Calculated properties

1. AuIn3Bi [#160]: r²SCAN net magnetic moment 0.00 μB/atom
2. TiVNi2Sb2 [#122]: r²SCAN (remark: the magnetic order is undecided) net magnetic moment 0.00 μB/atom
3. Li5AlS4 [P21/m]: r²SCAN volume 16.6 Å³/atom
4. NaPt3O6 [#65]: r²SCAN volume 11.6 Å³/atom